formula	space group	functional	theoretical bandgap energy [eV]
GaAgTeSe	Cc	DD-RSH-CAM with spin-orbit coupling	1.51
InI	Cmcm	HSE	1.41
Cs2GeCl4	Fmm2	DD-r2SCANH with spin-orbit coupling	3.81
Sr2OI2	Ibam	HSE	4.35
ZrSiSe	P4/nmm	rev-vdW-DF2	0.00
Tl2Cu2HfTe4	C222	HSE	1.21
Mo2TiScC4	Pnnm	r²SCAN	0.00
RuMg2Y2	I4/mmm	r²SCAN	0.00
BiBa2I	R-3m	HSE	1.36
TlKRb2Cl4	R-3m	HSE	5.54
RbK4Bi2	R-3m	HSE	0.12
Rb2CaBiI	P4/nmm	rev-vdW-DF2	1.14